Computed values

(Ti_MoV_Se) pair in suspended monolayer 2H-MoSe$_2$ by rev-vdW-DF2 (remark: a lower bound, as the guest's own compounds aren't counted; not checked against measurements) -> neutral-state formation energy at Mo-rich chemical potentials, with hexagonal close-packed titanium as the Ti source 1.20 eV, neutral-state formation energy at Se-rich chemical potentials, with hexagonal close-packed titanium as the Ti source 0.28 eV
S_Mo in freestanding 1L MoS$_2$ (2H phase, biaxial strain ε = +2%) by r2SCAN+rVV10 (remark: not checked against measurements) -> formation energy when neutral (from α-S and bcc Mo) 6.01 eV, formation energy at q = 0 under molybdenum-rich conditions 7.38 eV, formation energy at q = 0 under sulfur-rich conditions 3.27 eV
Ru on Se's site in free-standing monolayer 2H-WSe2 by HSE06 (remark: a hybrid suits the metal reservoir poorly; not checked against measurements) -> formation energy when neutral (from hcp Ru and solid Se) 4.11 eV
Fe on Mo's site in free-standing monolayer 2H-MoTe2 by rev-vdW-DF2 (remark: its spin or shape changed in this method; a lower bound, as the guest's own compounds aren't counted; not checked against measurements) -> neutral dopant formation energy in Mo-rich conditions with bcc Fe as the dopant reference 1.52 eV, neutral dopant formation energy in Te-rich conditions with bcc Fe as the dopant reference 0.99 eV